First-principles data

According to PET-OMat-S+D3(BJ) (machine-learned potential), Nb2W2O11 (space group R-3m) has a shear modulus (Hill average) of 18.40 GPa, a Young's modulus (Hill average) of 48.57 GPa, an elastic constant C11 of 129.1 GPa, an elastic constant C12 of 64.42 GPa, an elastic constant C13 of 24.92 GPa and an elastic constant C33 of 33.10 GPa.
At the PET-OMat-S (machine-learned potential) level, ZrMn6AlIn3Sn2 (space group P-6m2) shows a shear modulus (Hill average) of 54.64 GPa, a Young's modulus (Hill average) of 134.4 GPa, an elastic constant C11 of 163.4 GPa, an elastic constant C12 of 52.85 GPa, an elastic constant C13 of 30.25 GPa and an elastic constant C33 of 193.9 GPa.
At the PET-OMat-S (machine-learned potential) level, the niobium nickel silicide NbNi₂Si₂ (space group I4/mmm, no. 139) shows a shear modulus (Hill average) of 76.69 GPa, a Young's modulus (Hill average) of 202.8 GPa, an elastic constant C11 of 254.7 GPa, an elastic constant C12 of 150.6 GPa, an elastic constant C13 of 154.4 GPa and an elastic constant C33 of 282.8 GPa.
According to PET-OMAD-S (machine-learned potential), the Hf-Pt-Ga-Bi compound Hf₂Pt₂GaBi (space group I-42d, no. 122) has a shear modulus (Hill average) of 58.87 GPa, a Young's modulus (Hill average) of 154.8 GPa, an elastic constant C11 of 205.0 GPa, an elastic constant C12 of 108.4 GPa, an elastic constant C13 of 105.8 GPa and an elastic constant C33 of 204.1 GPa.
According to PET-OMat-S (machine-learned potential), the V-Cr compound V₃Cr (space group C2/m, no. 12) has a shear modulus (Hill average) of 28.09 GPa, a Young's modulus (Hill average) of 80.25 GPa, a Poisson's ratio (Hill average) of 0.429, a longitudinal speed of sound in a polycrystal of 5.840 km/s, a transverse speed of sound in a polycrystal of 2.065 km/s and an elastic Debye temperature of 297.8 K.
According to EAM (force field), the Co-Pt-Cu compound CoPt₂Cu₂ (space group R3m, no. 160) has a shear modulus (Hill average) of 49.78 GPa, a Young's modulus (Hill average) of 136.5 GPa, an elastic constant C11 of 274.6 GPa, an elastic constant C12 of 153.3 GPa, an elastic constant C13 of 118.9 GPa and an elastic constant C33 of 263.9 GPa.
According to DFT (PBEsol), Cs₂KHSe₂O₈ (space group C2/m, no. 12) has a shear modulus (Hill average) of 8.89 GPa, a Young's modulus (Hill average) of 23.06 GPa, a highest zone-centre vibration of the computed cell of 1521 cm⁻¹, a Poisson's ratio (Hill average) of 0.297, a longitudinal speed of sound in a polycrystal of 2.823 km/s and a transverse speed of sound in a polycrystal of 1.517 km/s.
According to PET-OMAD-S (machine-learned potential), Ta3Mo5 (space group I4mm) has a shear modulus (Hill average) of 76.41 GPa, a Young's modulus (Hill average) of 206.2 GPa, an elastic constant C11 of 324.7 GPa, an elastic constant C12 of 204.5 GPa, an elastic constant C13 of 160.5 GPa and an elastic constant C33 of 354.7 GPa.
At the PET-OMat-S (machine-learned potential) level, ordered Ga₀.₇₅Al₀.₂₅P₀.₅Sb₀.₅ (space group Pmm2, no. 25) shows a shear modulus (Hill average) of 35.85 GPa, a Young's modulus (Hill average) of 89.00 GPa, a Poisson's ratio (Hill average) of 0.241 and a Vickers hardness (empirical estimate) of 5.414 GPa.
According to MACE-MPA-0+D3(BJ) (machine-learned potential), ordered K₂SiAs₀.₅P₁.₅ (space group Cm, no. 8) has a shear modulus (Hill average) of 11.54 GPa, a Young's modulus (Hill average) of 30.99 GPa, a highest zone-centre vibration of the computed cell of 433.4 cm⁻¹, an energy of mixing from K2SiP2 and K2SiAs2 in the Ibam structure of 3.425 meV/atom, a Poisson's ratio (Hill average) of 0.343 and a longitudinal speed of sound in a polycrystal of 4.520 km/s.
At the EAM (force field) level, Ni4Cu2Ag (space group Amm2) shows a shear modulus (Hill average) of 43.40 GPa, a Young's modulus (Hill average) of 115.9 GPa, a highest zone-centre vibration of the computed cell of 274.9 cm⁻¹, an energy of mixing from Ni4Cu3 and Ni4Ag3 in the I4/mmm structure of 32.43 meV/atom, a Poisson's ratio (Hill average) of 0.335 and a longitudinal speed of sound in a polycrystal of 4.392 km/s.
According to MACE-MPA-0 (machine-learned potential), the Fe-Co-Ni compound FeCo₇Ni₂ (space group P3m1, no. 156) has a shear modulus (Hill average) of 80.37 GPa, a Young's modulus (Hill average) of 211.2 GPa, an elastic constant C11 of 308.8 GPa, an elastic constant C12 of 149.3 GPa, an elastic constant C13 of 105.0 GPa and an elastic constant C33 of 368.1 GPa.
According to PET-OMat-S (machine-learned potential), Nb2Mn3Ge (space group P63/mmc) has a shear modulus (Hill average) of 73.71 GPa, a Young's modulus (Hill average) of 189.3 GPa, an elastic constant C11 of 231.2 GPa, an elastic constant C12 of 103.0 GPa, an elastic constant C13 of 88.27 GPa and an elastic constant C33 of 296.9 GPa.
According to HSE06 hybrid DFT, LaCuHf2N4 (space group Cmcm) has a shear modulus (Hill average) of 122.7 GPa, a Young's modulus (Hill average) of 306.4 GPa, a Poisson's ratio (Hill average) of 0.249, a longitudinal speed of sound in a polycrystal of 6.026 km/s, a transverse speed of sound in a polycrystal of 3.484 km/s and an elastic Debye temperature of 494.2 K.
At the PET-OMat-S (machine-learned potential) level, the Fe-Rh-Pt compound FeRh₅Pt₄ (space group P4/mmm, no. 123) (remark: not the ground state) shows a shear modulus (Hill average) of 94.92 GPa, a Young's modulus (Hill average) of 244.8 GPa, an elastic constant C11 of 318.6 GPa, an elastic constant C12 of 90.28 GPa, an elastic constant C13 of 158.1 GPa and an elastic constant C33 of 302.0 GPa.
According to MACE-MPA-0 (machine-learned potential), ordered TaPd₉In₁.₅Ga₀.₅ (space group I4/mmm, no. 139) has a shear modulus (Hill average) of 66.81 GPa, a Young's modulus (Hill average) of 176.1 GPa, an elastic constant C11 of 265.1 GPa, an elastic constant C12 of 93.34 GPa, an elastic constant C13 of 128.6 GPa and an elastic constant C33 of 220.3 GPa.